At the PBE level, ordered Mg₀.₅Zn₀.₅Sn₀.₅Si₀.₅O₃ [R3] shows a polycrystalline transverse sound velocity of 3.414 km s⁻¹ and a θD^el of 514.0 K.
According to PET-MAD-S 1.6 (machine-learned potential), ordered Hf₀.₂₅Zr₀.₇₅SiC₂ [Cm] has a polycrystalline transverse sound velocity of 3.103 km s⁻¹ and a θD^el of 445.1 K.
According to PET-OMat-S (machine-learned potential), Sn₂Pb₃Se₂S₃ [C2/m] has a polycrystalline transverse sound velocity of 1.896 km s⁻¹ and a θD^el of 208.7 K.
According to MACE-MPA-0+D3(BJ) (machine-learned potential), LuYO₃ [R3c] has a polycrystalline transverse sound velocity of 3.089 km s⁻¹ and a θD^el of 426.5 K.
According to SevenNet-l3i5 (machine-learned potential), ordered Sr₂Hf₀.₅Zr₀.₅O₄ [P2/m] has a polycrystalline transverse sound velocity of 3.090 km s⁻¹ and a θD^el of 413.3 K.
According to MACE-MPA-0 (machine-learned potential), ordered Mg₀.₁₂₅Cd₀.₁₂₅Zn₀.₇₅O [Cm] has a polycrystalline transverse sound velocity of 2.560 km s⁻¹ and a θD^el of 366.4 K.
According to r²SCAN+D3(BJ), Na₂KCl₃ [Immm] has a polycrystalline transverse sound velocity of 2.565 km s⁻¹ and a θD^el of 292.2 K.
At the GFN1-xTB (tight binding) level, InGa3Al4P6As2 [Cm] shows a polycrystalline transverse sound velocity of 3.042 km s⁻¹ and a θD^el of 358.8 K.
According to PET-OMAD-S (machine-learned potential), Ga4AlP2As3 [Cm] has a polycrystalline transverse sound velocity of 2.952 km s⁻¹ and a θD^el of 350.6 K.
At the WC level, ordered Hf₀.₅Zr₀.₅N [P4/mmm] shows a polycrystalline transverse sound velocity of 3.950 km s⁻¹ and a θD^el of 575.7 K.
According to MACE-MPA-0 (machine-learned potential), Zr₃SrBa₂O₉ [P3̄m1] has a polycrystalline transverse sound velocity of 3.857 km s⁻¹ and a θD^el of 515.5 K.
At the MACE-MPA-0 (machine-learned potential) level, Pd4SeO3 [I-42m] shows a polycrystalline transverse sound velocity of 1.843 km s⁻¹ and a θD^el of 252.2 K.